crystal; space group; case; theory; remark; me* [m0]; experiment
Zr₆Ag₇F₃₁; #148; -; DFT (r2SCAN); -; 0.75; -
AlGa₅P₅As; #156; -; SCAN; doubtful; 0.31; -
MgZnGa2Al2O8; Imm2; -; PBEsol+U; -; 0.31; -
Al₂Ga₂NP₃; #8; +2% isotropic strain within the (100) plane; TASK; -; 0.34; -
BaCaSeTe; Cm; -; DFT (r2SCAN); -; 0.39; -
MgGeO₃; #146; (0001) biaxial strain, ε∥ = -3.6%, ε⊥ = 0; DFT (r2SCAN); -; 0.37; -
keatite (SiO₂); -; uniaxially strained by +1.5% along [001], zero transverse strain; DFT (r2SCAN); -; 0.53; SiO2 (amorphous): electron mass = 0.5 m_e (film, tunnelling effective mass, thermally grown thin oxide, Fowler-Nordheim tunnelling)
ordered In₀.₂₅Ga₀.₇₅Te₀.₅Se₀.₅; #8; -; r²SCAN+D3(BJ); -; 0.12; -
GaCdZnLiSe₄; #82; +1.5% isotropic strain within the (110) plane; DFT (r2SCAN); -; 0.17; -
Ga2BPAs2; Imm2; -; TASK; -; 0.29; -
AlB₄P₃As₂; #160; -; DFT (r2SCAN); -; 0.32; -
C18H10Cl2O2S2; P-1; -1.5% uniaxial strain along [100]; DFT (r2SCAN); -; 6.61; -